compound & case & theory & remark & result \\
\hline
clean Si(111)-(2×2) adatom–rest-atom surface & etch step Br2(g) → 2 Br (each on 1 Si), with the surface's Si-Si and Si-Si and Si-Si parted, and Si-Si formed (Br2 breaking its Br-Br bond), cell area 1.54 nm² & r2SCAN+rVV10 & not checked against measurements; no saddle was found & activation energy from the initial state 0.00 eV \\
a 4-atom Cu cluster on bare IrO2(110) & lowest form found, unreacted with the surface & r2SCAN+rVV10 & this method missed its lab check; the thin slab distorts & formation energy per atom relative to the bulk metal 0.25 eV; cohesive energy per atom of the adsorbed cluster, including its bonding to the surface, vs. free atoms (positive = bound) 3.88 eV; reaction energy for dissociation into adsorbed fragments of 2 and 2 atoms 0.36 eV \\